{"compound": "InCa3As3", "space_group": "#62", "method": "r2SCAN+rVV10", "incompressibility [GPa]": 50}